Computed values

formula; system; method; interatomic distance of the newly created P-Si bond in the reaction product [Å]; interatomic distance of the newly created H-Si bond in the reaction product [Å]
clean Si(001)-(2×1); reaction PH2C(CH3)3(g) → PHC(CH3)3* + H* (dissociative adsorption) at the two atoms of one dimer (bare Si and bare Si), 2.36 nm² cell; r2SCAN+rVV10; 2.26; 1.49